First-principles data

According to r2SCAN+rVV10 with HSE06 band edges, the Cl_i defect in zinc-blende cadmium telluride (F-43m, #216) (remark: a lower state may be missing) has a ZPL energy for electron capture by the 0 charge state of 1.26 eV, a reorganization energy for electron capture by the q = 0 defect of 1.23 eV, a mean phonon energy ħω for electron capture at q = 0 of 13 meV, a Huang–Rhys factor (lower bound) for electron capture in the 0 charge state of 93.9 and a classical barrier height Eb for radiationless electron capture at defect charge 0 of 0.00 eV.